DFT results

| Crystal | Space group | System | Method | Surface energy [J/m2] |
|---|---|---|---|---|
| BaMn2Bi2 | P-3m1 | (10-10) surface | r2SCAN+rVV10 | 0.67 |
| CaCl4Mg | I41/a | (103)-oriented surface | r2SCAN+rVV10 | 0.41 |